r2SCAN+rVV10 run on Na2Li2IrO4 (space group C2/m, No. 12) (remark: doubtful: it includes the strain energy of another functional's geometry) finished: formation enthalpy = -1.6 eV/atom
SevenNet-l3i5+D3(BJ) (machine-learned potential) run on orthorhombic inverse perovskite Sr3SiO finished: formation enthalpy = -1.4 eV/atom